DFT results

According to PET-OMat-S (machine-learned potential), hexagonal PbHgGd [P6_3/mmc, no. 194] has a volume of 27.4 Å3/atom.

According to PBEsol, orthorhombic NiLuC2 [Amm2, no. 38] has a volume of 11.2 Å3/atom.